| compound | space group | system | theory | result |
|---|---|---|---|---|
| cubic perovskite PbSnO3 | Pm-3m | -1% uniaxial strain along [001] | PBEsol | total energy per atom referenced to zero strain 1.162 meV/atom; axial stress under uniaxial loading (tensile positive) -2.552 GPa |
| ordered Hf0.5Zr0.5O2 | P-4m2, No. 115 | under biaxial strain of +1.6% in the (110) plane | PBE | total energy per atom referenced to zero strain 6.098 meV/atom; ⟨σ∥⟩ (tension positive) 5.374 GPa |
| ScTlS2 | P63/mmc | +2% biaxial strain in the (10-10) plane, other dimensions held | PET-OMAD-S (machine-learned potential) | total energy per atom referenced to zero strain 7.087 meV/atom; ⟨σ∥⟩ (tension positive) 2.437 GPa |
| tungsten(IV) sulfide | - | 2D sheet, +1% in-plane uniaxial strain perpendicular to the shortest lattice vector | GFN1-xTB (tight binding) | total energy per atom referenced to zero strain 1.019 meV/atom; uniaxial stress (tension positive) 1.085 N/m |